Calculated properties

1. rhombohedral BiRuO3 (space group R3c): PBEsol (remark: doubtful) mean density of states in a window of roughly ±0.4 eV centred on EF 0.624 states/eV per atom
2. RhPt (space group P4/mmm), 1 + 1 superlattice: LDA mean density of states in a window of roughly ±0.4 eV centred on EF 1.540 states/eV per atom, isotropically averaged Drude plasma energy 8.828 eV, free-carrier plasma energy in the ab plane 8.690 eV, intraband plasma frequency ωp (E ∥ c) 9.098 eV, direction-averaged ρλ 3.313 10⁻¹⁶ Ω m², in-plane ρλ product 3.385 10⁻¹⁶ Ω m²